{"compound": "amorphous In-Ga-Zn oxide (In:Ga:Zn = 5:1:3)", "system": "O atom (bonded to 2 In and 2 Zn; 3.11 Å from the defect) at an O vacancy holding two H (charge 0; as two H on metals; the missing O was bonded to 3 In and 1 Zn; nearest metals In at 2.0 Å, In at 2.5 Å, Zn at 2.5 Å, In at 2.7 Å and In at 2.8 Å)", "method": "r²SCAN", "remark": "not checked against measurements; a learned potential made the glass; includes a lasting rearrangement of the glass; with the core hole its sign may differ", "initial-state O 1s binding-energy shift (relative to its element's mean in the defect-free film) [eV]": 0.16, "initial-state O 1s binding-energy shift (relative to the same atom without the defect) [eV]": 0.09}
{"compound": "corundum-type gallium oxide", "system": "C substituting for Ga (C_{Ga}), charge state +1, C relaxed off-center", "method": "HSE", "on-site force constant of C (softest direction) [eV/Å²]": 24.7, "on-site force constant of C (intermediate direction) [eV/Å²]": 69.4, "on-site force constant of C (stiffest direction) [eV/Å²]": 69.4}
{"compound": "bare (111)-oriented copper surface", "system": "C atom (bonded to 3 H and Si; one of 3 alike) of intact adsorbed SiHMe3, adsorbed at a surface density of 1.14 × 10¹⁴ per cm²", "method": "r2SCAN+rVV10", "bond length C-H [Å]": 1.09, "bond length C-Si [Å]": 1.86, "height above the adsorbate-free surface's top heavy atom [Å]": 4.1}
{"compound": "antipolar Pbca ZrO2 co-doped with 3.12% Nb on the cation sublattice and 1.56% N on the anion sublattice", "system": "0 GPa, Zr31NbO63N quasirandom supercell, single configuration", "method": "r²SCAN", "remark": "not checked against measurements", "calculated band gap (counting any defect levels) [eV]": 3.51}